{"compound": "β-Si₃N₄(0001) terminated with 6.0 NH₂ and 6.0 NH groups per nm²", "system": "reaction Ga-N-H* + BCl3 → Ga-N-BCl2* + HCl (next cycle's ligand exchange; following N-H* + GaMe3 → N-GaMe2* + CH4 and then N-GaMe2* + NH3 → N-GaMe(NH2)* + CH4 and then N-GaMe(NH2)* + NH3 → N-Ga(NH2)2* + CH4; the grafted Ga is bonded to one N and one NH2 of the surface), 1.50 nm² supercell", "method": "r2SCAN+rVV10", "TS bond length of the new B-N bond [angstrom]": 1.41, "TS bond length of the scissile N-H bond [angstrom]": 2.00, "TS bond length of the scissile B-Cl bond [angstrom]": 2.51}
{"compound": "bare Ti(0001)", "system": "C atom (in CO; bonded to O, and to 3 Ti of the surface) of reacted Mo(CO)6 (split into C4MoO4 (on Ti), C (on Ti), O (on Ti) and CO (on Ti)), coverage 0.84 per nm²", "method": "PBEsol ΔSCF on r2SCAN+rVV10 geometries", "remark": "its lab check passed, but had no case like this; other products may be lower", "E_B(C 1s) (E_F = 0, calibrated to one experimental line) [eV]": 283.96}
{"compound": "α-Al₂O₃", "system": "Si_Al-C_O complex, charge -3, atom: Si with 1 C at 1.70 Å and 2 O at 1.80 Å, part of the defect", "method": "PBEsol ΔSCF on r2SCAN geometries", "remark": "such values missed their lab check; the frozen core may make Si's shifts 10 to 20% too large", "ΔE_B(Si 2p) relative to Si_Al (q = +1) [eV]": -5.94}
{"compound": "the sublimation Cr2(C11H19N2)4(s) → Cr2(C11H19N2)4(g) (C11H19N2 has SMILES CC(C)(C)c1cc(C(C)(C)C)[n-]n1)", "system": "molecular crystal, space group P2/c, 4 formula units per primitive cell", "method": "r2SCAN+rVV10//rev-vdW-DF2", "remark": "the same calculation in rev-vdW-DF2 missed its lab check on differences between like compounds; the crystal's bond lengths may be wrong, to judge by measurements", "ΔE_sub (static, no vibrations) [kJ mol⁻¹]": 199.0, "ΔH_sub(298 K) estimated as ΔE_static − 2RT [kJ mol⁻¹]": 194.1}
{"compound": "CdTe", "system": "F_Te", "method": "r2SCAN+rVV10 with HSE06 band edges", "remark": "spin-orbit coupling matters here, and is left out; this method missed its lab check", "E(+/-) - E_VBM [eV]": 1.17, "E_CBM - E(+/-) [eV]": 0.40}
{"compound": "gaseous AlBr2I", "system": "name: dibromoiodoaluminium", "method": "G0W0@ωB97X-D3(BJ)//ωB97X-D3(BJ)", "remark": "not checked against measurements", "binding energy of occupied level 2 counted down from the HOMO, degenerate levels counted once [eV]": 10.6, "binding energy of occupied level 3 counted down from the HOMO, degenerate levels counted once [eV]": 11.3, "binding energy of occupied level 4 counted down from the HOMO, degenerate levels counted once [eV]": 11.9, "binding energy of occupied level 5 counted down from the HOMO, degenerate levels counted once [eV]": 12.5, "binding energy of occupied level 6 counted down from the HOMO, degenerate levels counted once [eV]": 12.9, "binding energy of occupied level 7 counted down from the HOMO, degenerate levels counted once [eV]": 14.9}
{"compound": "nitrided SiO₂ on the (112̄0) face of 4H-SiC", "system": "Si atom (bonded to 1 H at 1.43 Å and 3 O at 1.61 to 1.63 Å; bonded to the added H; 1.5 Å into the amorphous SiO2 from the interface) at interstitial H (charge -1; 2.4 Å into the amorphous SiO2 from the interface) in a stack", "method": "PBEsol ΔSCF on HSE06 geometries", "remark": "atoms' shifts narrowly missed their lab check; one small model of the interface; the frozen core made Si's shifts 12% too large in test molecules; includes this model's interface dipole", "ΔE_B(Si 2p) relative to the mean E_B inside the 4H-SiC without the defect [eV]": 1.24, "Si 2p initial-state shift with respect to the average binding energy in the interior of the 4H-SiC without the defect [eV]": 0.08, "Si 2p binding energy shift due to final-state effects, relative to the average inside the 4H-SiC with the defect absent [eV]": 1.16}
{"compound": "pristine NiSi(010) in the Pnma setting with b as the smallest lattice parameter", "system": "surface Ni atom (bonded to 4 Si, and to S of the adsorbate; 0.2 Å above the adsorbate-free surface's top heavy atom) beside intact adsorbed SO2, surface coverage 0.89 nm⁻²", "method": "PBEsol ΔSCF on r2SCAN+rVV10 geometries", "remark": "its lab check passed, but had no case like this; the thin slab distorts; the surface is metastable, as it has a lower form", "ΔBE(Ni 2p3/2) vs. the substrate peak [eV]": -0.54}